First-principles data

At the LAK + Landauer transport level, interstitial C at the Σ5(210)[001] STGB in CsCl-type NiAl (solute coverage 2.73 atoms/nm²) (remark: the same calculation in r2SCAN missed its lab check on pure metals' clean boundaries; may not be converged) shows an increase in resistance-area product over the clean boundary of -0.038 fΩ m², a RA of 0.813 fΩ m², a mean reflection coefficient for electrons of 45.2 % and a ballistic Landauer conductance per unit area of 0.5558 ×10¹⁵ S/m².

According to LAK on r2SCAN geometries, a Zn atom (bonded to 4 O; 3.95 Å from the defect) at interstitial H (charge -1; as a hydroxyl; nearest metals Zn at 2.5 Å, Zn at 2.5 Å, Zn at 2.5 Å, Zn at 2.6 Å and Zn at 3.1 Å) in In-Ga-Zn oxide (amorphous, 1:1:4 metal atomic ratio) (remark: such values missed their lab check; a learned potential made the glass; metals trap two of the electrons, and in HSE06 such forms are almost never as stable as charge +1) has a ⁶⁷Zn NMR quadrupolar coupling parameter C_Q of 20.6 MHz.

At the transition-state theory on PBEsol level, a single Cu adatom at a B-type step on Cu(111) with 50% Mn in the edge row, at every other site (remark: the same calculation in r2SCAN+rVV10 missed its lab check on barriers; the added element's arrangement is assumed; the prefactor is assumed, and may be tenfold off) shows an exchange rate per path for step descent at 25 °C of 2.6e+10 s⁻¹ and an exchange rate per path for step descent at 100 °C of 6.1e+10 s⁻¹.

At the r2SCAN+rVV10 level, the reaction APTES → C9H22NO3Si* + H* (by C-H scission; APTES = (3-aminopropyl)triethoxysilane) on clean Ru(0001) (surface cell area 1.01 nm²) (remark: crowded by its periodic images) shows a transition-state Bader charge of the reacting Ru atom of 0.03 e, a transition-state Bader charge of the reacting C atom of -0.96 e and a transition-state Bader charge of the reacting H atom of -0.03 e.

At the r²SCAN level, tetragonal P42/nmc HfO$_2$ co-doped with V on 12.5% of cation sites and N on 6.25% of anion sites (cell and ions relaxed to zero stress, single Hf$_{28}$V$_4$O$_{60}$N$_4$ SQS cell) (remark: not checked against measurements; the tetragonal cell is distorted, and is tetragonal only on average) shows a shortest axis of the pseudocubic unit cell of 5.035 Å, an intermediate edge length of the pseudocubic cell of 5.038 Å and a maximum pseudocubic lattice parameter of 5.264 Å.

At the r²SCAN level, the intrinsic stacking fault on (111) in a random fcc Au0.917Sn0.083 alloy (without segregation) (remark: rough) shows an expansion perpendicular to the fault plane of 0.04 Å.

At the optB88-vdW//rev-vdW-DF2 level, CH$_4$* on Mo(110) (remark: the same calculation in rev-vdW-DF2 missed its lab check on binding energies) shows an adsorption free energy in the harmonic approximation at 200 °C and 10 Pa of 0.61 eV, an adsorption free energy in the harmonic approximation at 300 °C and 10 Pa of 0.76 eV and an adsorption free energy in the harmonic approximation at 400 °C and 10 Pa of 0.90 eV.

At the DD-PBE0 level, an O vacancy in amorphous InGaZnO4 (cooled at 270 K/ps) (remark: a learned potential made the glass; not checked against measurements) shows a σ[ε(+2/0)] over samples, each charge at its lowest-energy site of 0.22 eV.